Computed values

monoclinic ZrPt2Cu2 in C2/m
functional: r²SCAN
imaginary part of the interband dielectric function at 3 eV: 15
imaginary part of the interband dielectric function at 5 eV: 10

tetragonal Ir4Zn2SnGe in P4/mmm
functional: r²SCAN
imaginary part of the interband dielectric function at 3 eV: 12
imaginary part of the interband dielectric function at 5 eV: 7.9